Computed values

Formula  Space group  Method  K0 [GPa]
Ag2ZnGa  I-4m2  GGA-PBEsol  100